First-principles data

At the r²SCAN level, a neutral Ni vacancy in Mg2Ni3As in R-3m (24-atom cell) shows an average displacement of first-nearest-neighbor atoms away from the defect site of 0.003 Å and a maximum host-atom displacement of 0.039 Å.